Computed values

[HSEsol] Pb7BiAl16Te32 (I422): density = 5.94 g cm⁻³, E_compound − E_competing phases = 28 meV atom⁻¹